DFT results

Q: What does harmonic transition-state theory on optB88-vdW//rev-vdW-DF2 give for the transfer of one oxygen atom from HCOOH* to the surface, leaving CHOH*, on Mo(110) initially covered with 2.3 EtCp groups/nm² (1.75 nm² of surface per periodic cell) (remark: the same calculation in rev-vdW-DF2 missed its lab check on clean surfaces' barriers)?
A: The log10 of the forward rate constant in s⁻¹ at 200 °C is 6.9, the log10 of the forward rate constant in s⁻¹ at 300 °C is 7.9, the log10 of the forward rate constant in s⁻¹ at 400 °C is 8.7 and the common logarithm of the rate constant of the back reaction in s⁻¹ per site, at 300 °C and unit coverages is -2.2.